Calculated properties

[rev-vdW-DF2//r2SCAN+rVV10] dimer-reconstructed Si(100)-(2×1) surface with each dimer atom capped by one H, etch step (*Ge)2(*SiH)SiF + HF(g) → (*Ge)(*SiH)SiF2 + *GeH (HF breaking the Si-Ge back bond; Ge in place of two of the site's Si neighbours), 1.18 nm² surface cell (remark: not checked against measurements): adsorption energy of the reactant in the initial state, negative when bound = -0.33 eV, energy of the product relative to the separated reactants = -0.63 eV
[HSE06-D3(BJ)//r2SCAN+rVV10 with a ωB97M-V cluster correction] OH-terminated α-cristobalite SiO2(101), 4.9 single SiOH/nm², reaction O-MoCl4* + N2H4 → O-MoCl3(NHNH2)* + HCl (co-reactant's ligand exchange; following O-H* + MoCl5 → O-MoCl4* + HCl; the grafted Mo is bonded to one O of the surface), 1.63 nm² surface cell (remark: not checked against measurements): ΔE_ads before reaction (negative if bound) = -1.67 eV
[HSE06-D3(BJ)//r2SCAN+rVV10] bare amorphous HfO2, etch step COF2(g) → COF (on 1 Hf and 1 O) + F (on 2 Hf) (COF2 breaking its C-F bond), 1.19 nm² cell (remark: not checked against measurements; one patch of a glass that a learned potential made): adsorption energy of the reactant in the initial state, negative when bound = -1.00 eV, energy of the product relative to the separated reactants = -2.84 eV
[rev-vdW-DF2//r2SCAN+rVV10] amorphous AlF3, ligand transfer F* + HCl → Cl* + HF, which hands Cl to a top Al atom (originally bonded to 5 F), 1.39 nm² cell (remark: not checked against measurements; one site of one small amorphous model): adsorption energy of the reactant in the initial state, negative when bound = -0.70 eV, overall reaction energy, separated reactants to separated products = 0.33 eV, ΔE_rxn (separated reactants → adsorbed products, before desorption) = 0.14 eV, product desorption energy = 0.19 eV